Computed values

Sr3PtZn (P2_1/m, No. 11) / r2SCAN meta-GGA / field gradient Vzz (Pt) -13.3 ×10²¹ V/m² / field gradient's asymmetry (Pt) 0.83
Pd3Pt2Al (Cmmm, No. 65) / r2SCAN meta-GGA / field gradient Vzz (Pt) 4.81 ×10²¹ V/m² / field gradient's asymmetry (Pt) 0.86
Sr3OsN3 (P63/m) / r2SCAN meta-GGA / field gradient Vzz (Os) 31.1 ×10²¹ V/m² / field gradient's asymmetry (Os) 0.00
La4Ag3Au (P4/mmm) / r2SCAN meta-GGA / field gradient Vzz (Au) -3.02 ×10²¹ V/m² / field gradient's asymmetry (Au) 0.00 / quadrupole coupling size (Au) 40.0 MHz / highest NQR line (Au) 20.0 MHz
Ba3Pt7B2 (R-3m, No. 166) / r2SCAN meta-GGA / field gradient Vzz (B) -0.09 ×10²¹ V/m² / quadrupole coupling size (B) 0.085 MHz / highest NQR line (B) 0.042 MHz
BaIr2Zn2B (P4/mmm, No. 123) / r2SCAN meta-GGA / field gradient Vzz (Ir) -23.6 ×10²¹ V/m² / field gradient's asymmetry (Ir) 0.54
Hf2TiPt (P4/mmm) / r2SCAN meta-GGA / field gradient Vzz (Pt) -31.9 ×10²¹ V/m² / field gradient's asymmetry (Pt) 0.00
RaAu2F12 (P-4m2) / r2SCAN+rVV10 / field gradient Vzz (Au) -3.50 ×10²¹ V/m² / field gradient's asymmetry (Au) 0.46 / quadrupole coupling size (Au) 46.3 MHz / highest NQR line (Au) 24.0 MHz
SrLaPt2Ga2 (P-3m1, No. 164) / r2SCAN meta-GGA / field gradient Vzz (Pt) 30.9 ×10²¹ V/m² / field gradient's asymmetry (Pt) 0.00
Ru5Pt4 (I4/mmm, No. 139) / r2SCAN meta-GGA / field gradient Vzz (Pt) -2.38 ×10²¹ V/m² / field gradient's asymmetry (Pt) 0.96
SrYAu (P4/nmm, No. 129) / r2SCAN meta-GGA / field gradient Vzz (Au) -11.6 ×10²¹ V/m² / field gradient's asymmetry (Au) 0.00 / quadrupole coupling size (Au) 154 MHz / highest NQR line (Au) 76.8 MHz
FrHg3F9 (P6/mmm, No. 191) / r2SCAN meta-GGA / field gradient Vzz (Hg) 5.55 ×10²¹ V/m² / field gradient's asymmetry (Hg) 0.92 / quadrupole coupling size (Hg) 51.9 MHz / highest NQR line (Hg) 29.4 MHz
La2CoAuN (P4/mmm) / r2SCAN meta-GGA / field gradient Vzz (Au) -4.30 ×10²¹ V/m² / field gradient's asymmetry (Au) 0.06 / quadrupole coupling size (Au) 56.8 MHz / highest NQR line (Au) 28.4 MHz
CsHgTaCl6 (P312) / r2SCAN+rVV10 / field gradient Vzz (Hg) 2.86 ×10²¹ V/m² / field gradient's asymmetry (Hg) 0.00
Rb2KAu3As2 (R-3m, No. 166) / r2SCAN+rVV10 / field gradient Vzz (Au) -47.4 ×10²¹ V/m² / field gradient's asymmetry (Au) 0.18 / quadrupole coupling size (Au) 627 MHz / highest NQR line (Au) 315 MHz
IrZnSn (P4/nmm, No. 129) / r2SCAN meta-GGA / field gradient Vzz (Ir) 3.78 ×10²¹ V/m² / field gradient's asymmetry (Ir) 0.00 / quadrupole coupling size (Ir) 74.5 MHz / highest NQR line (Ir) 37.2 MHz